First-principles data

* ordered Si₀.₅Ge₀.₅ (Pmma, #51), (001) biaxial strain, ε = -0.5%: GFN1-xTB (tight binding) average volume per atom 23.0 Å3/atom
* Ge2Si (P3m1), +2% uniaxial strain along [11-20]: PET-OMAD-S (machine-learned potential) average volume per atom 21.9 Å3/atom
* L12 PtNi₃ (Pm3̄m, #221), in the PtCu₃ lattice: EAM (force field) vL (polycrystal) 4.460 km s⁻¹, transverse sound velocity vt of the polycrystalline aggregate 2.162 km s⁻¹, θD from the mean sound velocity 317.7 K
* PF₅ (P6₃/mmc, #194), [11̄00], [0001] shear strain component = +2.25%: LDA calculated direct gap Eg,dir 7.330 eV
* ordered Si₀.₈₇₅Ge₀.₁₂₅ (P4̄3m, #215): r2SCAN arithmetic mean of the Voigt and Reuss shear moduli 66.64 GPa, Young's modulus (Voigt–Reuss–Hill average) 161.9 GPa, single-crystal elastic constant C11 162.8 GPa, single-crystal elastic constant C12 60.58 GPa, single-crystal elastic constant C44 79.57 GPa
* wurtzite BP, (0001) biaxial strain, ε = +1%: GFN1-xTB (tight binding) minimum optical phonon frequency ω_min at the Γ point (imaginary modes negative) 191.4 cm-1
* Hg₆S₅Se (P4̄m2, #115), in the Cd₆S₅Se lattice: PBEsol (remark: doubtful) arithmetic mean of the Voigt and Reuss shear moduli 12.58 GPa, Young's modulus (Voigt–Reuss–Hill average) 35.51 GPa, single-crystal elastic constant C11 90.54 GPa, single-crystal elastic constant C12 48.00 GPa, single-crystal elastic constant C13 62.16 GPa, single-crystal elastic constant C33 75.24 GPa
* Hf₅As₅O₂ (C2/m, #12): SevenNet-0 (machine-learned potential) average volume per atom 17.7 Å3/atom
* ordered Ti₂Ge₀.₅Si₀.₅ (P6̄m2, #187), pressurized to 6 GPa: PBE calculated band gap 0.00 eV
* Hg₆Si₂O₇, ultrathin sheet, uniaxial strain of +2.4% parallel to the shortest primitive vector: LDA CBM depth below vacuum 2.93 eV
* GaTaO4 (C2): TPSS effective mass of electrons 1.02 m₀
* Ca₂TiMnO₆ (calcium titanium manganese oxide) (Fm3̄m, #225), in the Sr₂TiMnO₆ lattice: PBEsol incompressibility 159 GPa
* CrO₃ (chromium oxide) (Ama2, #40), under uniaxial strain of +1.5% in the [001] direction, other dimensions fixed: LDA E_strain 0.259 meV atom⁻¹, uniaxial stress (tension positive) 0.402 GPa
* ordered K₁.₅Na₀.₅SO₄ (P3̄m1, #164): PBEsol (remark: without LO-TO splitting) highest Γ-point phonon frequency 1159 cm-1
* HfTi₂VSi₄ (hafnium titanium vanadium silicide) (Pmm2, #25): MACE-MPA-0 (machine-learned potential) minimum optical phonon frequency ω_min at the Γ point (imaginary modes negative) 20.69 cm-1
* intermetallic Co₂FeTl (Fm3̄m, #225): SevenNet-l3i5 (machine-learned potential) formation energy per atom 0.32 eV per atom